Computed values

Within DFT (PBEsol), L12 FeNi3 in Pm-3m (+0.5% uniaxial strain along [111]) is found to have a lattice constant a of 3.491 Å, a density of 9.055 g/cm³, a mean distance to the nearest neighbour of 2.463 Å, a shortest distance from Ni to its first shell of neighbours of 2.463 Å, a longest distance from Ni to its first shell of neighbours of 2.473 Å and a mean transverse strain of -0.112 %. In the lab, unstrained FeNi3 (L1_2, Pm-3m) shows a = 3.54 Å.
Within r2SCAN meta-GGA, monoclinic thorium titanate (ThTi$_2$O$_6$) in C2/c, No. 15 (-1% uniaxial strain parallel to [010]) (remark: doubtful) is found to have a hole mass (harmonic mean over directions) of 2.455 m_e.
NbCo3 in Pm-3m (on the lattice of NbIr3) was studied in DFT (PBEsol), where its theoretical band gap equals 0.00 eV.
cubic AgFeNiAl intermetallic in F$\bar{4}$3m, No. 216 (in the RuFeNiAl lattice) was studied in DFT (PBE), where its net moment equals 0.77 μB/atom.
MgSnZn2O4 in P-42m (at 12 GPa) was studied in GLLB-SC (remark: doubtful), where its hole mass (harmonic mean over directions) equals 1.538 m_e.
tetragonal BaAl$_2$ZrO$_6$ (barium aluminum zirconium oxide) in I$\bar{4}$2m, No. 121 was studied in r2SCAN meta-GGA, where its density equals 5.861 g/cm³, its mean distance to the nearest neighbour equals 2.017 Å, its lattice constant a equals 5.312 Å, its lattice constant c equals 7.602 Å and its mean distance from the Zr site to its 4 nearest neighbours equals 2.130 Å.
Within DFT-LDA, CsCl-type RuSi in Pm-3m is found to have a volume of 12.1 Å³/atom.
cubic perovskite rubidium trifluoromanganate was studied in r2SCAN meta-GGA, where its net moment equals 0.00 μB/atom.